Calculated properties

According to r²SCAN+D3(BJ), CdSn3O4 [I4mm] has a calculated VBM–CBM gap of 0.6 eV.

At the rMS-RPBEl level, MoCu2B4 [Immm] shows a calculated VBM–CBM gap of 0.0 eV.

At the HSE06+D3(BJ) level, Hf3Ti2Se9Te [P3m1] (-4.5% [11-20] uniaxial strain, lateral dimensions fixed) shows a calculated VBM–CBM gap of 0.0 eV.

At the v2-sregTM level, MgAuF5 [P-1] shows a calculated VBM–CBM gap of 2.4 eV.

According to r²SCAN+rVV10, CoPt5Zn4 [P4/mmm] (+1% biaxial strain in the (001) plane, other dimensions held) has a calculated VBM–CBM gap of 0.0 eV.

According to hybrid DFT (HSE06), Sc3CoRh2Pt6 [C2/m] (-3.6% biaxial strain parallel to (001)) has a calculated VBM–CBM gap of 0.0 eV.

At the DFT (r2SCAN) level, MgZn4SSe4 [R3m] shows a calculated VBM–CBM gap of 2.0 eV.

According to hybrid DFT (HSE06), Zn2MoO4 [C2/c] (+2.4% uniaxial strain along [010], other dimensions held) has a calculated VBM–CBM gap of 1.2 eV.